First-principles data

r2SCAN's bands fitted to HSE06's (with spin-orbit coupling) gives vacancy-ordered double perovskite TiCs₂Cl₆ a HSE06+SOC band gap of the bands used (negative for band overlap) of 3.55 eV.
r2SCAN's bands fitted to HSE06's (with spin-orbit coupling) gives ordered Mg₀.₇₅Zn₀.₂₅Se in Pmn2₁, No. 31 (temperature: 900, bands: hse06, doping: 19) a HSE06+SOC band gap of the bands used (negative for band overlap) of 3.26 eV.
r2SCAN's bands fitted to HSE06's (with spin-orbit coupling) predicts that AlCdSbSe in R3m, No. 160 (temperature: 600, bands: hse06, doping: 19) has a HSE06+SOC band gap of the bands used (negative for band overlap) of 1.06 eV.
r2SCAN's bands fitted to HSE06's (with spin-orbit coupling) predicts that ordered GeSe₀.₂₅S₀.₇₅ in P1̄, No. 2 (temperature: 600, bands: hse06, doping: 19) has a HSE06+SOC band gap of the bands used (negative for band overlap) of 1.60 eV.
r2SCAN's bands fitted to HSE06's (with spin-orbit coupling) gives Cd4ZnS5 in R3m a HSE06+SOC band gap of the bands used (negative for band overlap) of 2.18 eV.
r2SCAN's bands fitted to HSE06's (with spin-orbit coupling) predicts that Y₂CSe in R3̄m, No. 166 (temperature: 600, bands: hse06, doping: 19) has a HSE06+SOC band gap of the bands used (negative for band overlap) of 0.29 eV.
r2SCAN's bands fitted to HSE06's (with spin-orbit coupling) predicts that ilmenite-type VCuO₃ in R3̄, No. 148 (temperature: 900, bands: hse06, doping: 19) has a HSE06+SOC band gap of the bands used (negative for band overlap) of 1.43 eV.
r2SCAN's bands fitted to HSE06's (with spin-orbit coupling) gives the mercury cadmium telluride Hg₂CdTe₃ in Cc, No. 9 (temperature: 600, bands: hse06, doping: 19) a HSE06+SOC band gap of the bands used (negative for band overlap) of 0.18 eV.
r2SCAN's bands fitted to HSE06's (with spin-orbit coupling) predicts that SnCdP₂ chalcopyrite (temperature: 600, bands: hse06, doping: 21) has a HSE06+SOC band gap of the bands used (negative for band overlap) of 1.18 eV.
r2SCAN's bands fitted to HSE06's (with spin-orbit coupling) gives the strontium zirconium nitride Sr₄ZrN₄ in P1̄, No. 2 (temperature: 600, bands: hse06, doping: 19) a HSE06+SOC band gap of the bands used (negative for band overlap) of 1.76 eV.
r2SCAN's bands fitted to HSE06's (with spin-orbit coupling) gives ordered ZnGeAs₀.₅P₁.₅ in C2, No. 5 (temperature: 300, bands: hse06, doping: 19) a HSE06+SOC band gap of the bands used (negative for band overlap) of 1.76 eV.
r2SCAN's bands fitted to HSE06's (with spin-orbit coupling) predicts that ZnBeSe2 in I-42d (temperature: 900, bands: hse06, doping: 19) has a HSE06+SOC band gap of the bands used (negative for band overlap) of 3.44 eV.
r2SCAN's bands fitted to HSE06's (with spin-orbit coupling) gives the lithium palladium oxide Li₂PdO₂ in Immm, No. 71 (temperature: 600, bands: hse06, doping: 19) a HSE06+SOC band gap of the bands used (negative for band overlap) of 3.29 eV.
r2SCAN's bands fitted to HSE06's (with spin-orbit coupling) predicts that PbCuAsO4 in P-1 (temperature: 600, bands: hse06, doping: 19) has a HSE06+SOC band gap of the bands used (negative for band overlap) of 3.05 eV.
r2SCAN's bands fitted to HSE06's (with spin-orbit coupling) gives Ge2TeSe in R3m (temperature: 900, bands: hse06, doping: 19) a HSE06+SOC band gap of the bands used (negative for band overlap) of 0.62 eV.
r2SCAN's bands fitted to HSE06's (with spin-orbit coupling) predicts that CuSbS in Pnma (temperature: 300, bands: hse06, doping: 19) has a HSE06+SOC band gap of the bands used (negative for band overlap) of 0.66 eV.